Q: What does r2SCAN give for Lu on β-Ga2O3(-201)?
A: The interfacial energy is -8.90 J/m^2.

Task: estimate the r²SCAN+rVV10 result for P-3m1 Er2O2Se(0001) on P63/mmc MoSe2(0001).
Answer: interfacial work of separation 0.38 J/m^2, shortest nearest-neighbour distance across the interface 3.09 Å and interface dipole (ID) 0.05 eV